Calculated properties

With TASK, we obtain for V_O defect in the interface region of a-Al<sub>2</sub>O<sub>3</sub> on a-InGaZnO<sub>4</sub> (a-InGaZnO<sub>4</sub> side of interface 1, d = 2.4 Å) (remark: one site in one model; a metastable level in HSE06; the glass itself may hold the carrier; a nearby site is lower; a lower state of another sort isn't counted; a lower structure may be missing; the same calculation in HSE06 missed its lab check) an ε(+2/+1) − E<sub>VBM</sub>, a-InGaZnO<sub>4</sub> of 2.25 eV.
Calculations on a Ga vacancy near the interface of amorphous SiO2 on amorphous InGaZnO4 (model 2) (a-InGaZnO<sub>4</sub> side of interface 1, d = 2.4 Å) with HISS (remark: one site in one model; a metastable level in HSE06; the defect moves or rebonds away from this site; includes a wider rearrangement of the stack; the same calculation in HSE06 missed its lab check) yield an ε(+1/0) − E<sub>VBM</sub>, a-InGaZnO<sub>4</sub> of 2.45 eV, an ε(0/-1) − E<sub>VBM</sub>, a-InGaZnO<sub>4</sub> of 2.23 eV and an ε(-2/-3) − E<sub>VBM</sub>, a-InGaZnO<sub>4</sub> of 1.86 eV.